DFT results

| Crystal | Space group | System | Theory | Result |
|---|---|---|---|---|
| orthorhombic ordered In₀.₂₅Ga₀.₂₅Al₀.₅N | Amm2, no. 38 | (001) plane strained biaxially by -0.5% | PBEsol on HSE06 bands + spin-orbit coupling | electron mobility at 300 K (mean over directions) 1032 cm²/(V s); electron mobility at 300 K (in the strained plane, on average) 1057 cm²/(V s); electron mobility at 300 K (normal to the strained plane) 982.0 cm²/(V s); hole mobility at 300 K (mean over directions) 74.26 cm²/(V s); hole mobility at 300 K (in the strained plane, on average) 88.63 cm²/(V s); hole mobility at 300 K (normal to the strained plane) 45.51 cm²/(V s) |
| CrAlCl6 | R-3 | - | HSE12s | calculated band gap 3.44 eV |
| trigonal ZrTi₅O₃ | P31m, no. 157 | - | PBEsol+DMFT | largest lasting moment of a d shell in the paramagnet 0.073 μB; largest instantaneous moment of a d shell 1.576 μB; mass enhancement of the quasiparticles 1.195 |
| rhombohedral tungsten diselenide | R3m, no. 160 | fixed WS₂ cell | rev-vdW-DF2 | mean distance to the nearest neighbour 2.508 Å; mean distance from the Se site to its 3 nearest neighbours 2.509 Å |